Simulation summary

| compound | case | method | remark | stable charge across the gap of In0.5Ga0.5As [e] |
|---|---|---|---|---|
| near-interface As vacancy complexed with 2 F atoms at Al₂O₃/cation-terminated In₀.₅Ga₀.₅As(001) | 2.0 Å into In₀.₅Ga₀.₅As from interface 1 (cation-terminated top (001) face of In₀.₅Ga₀.₅As, in contact with Al₂O₃) | r2SCAN | one site in one model; shallow levels aren't counted | 1 |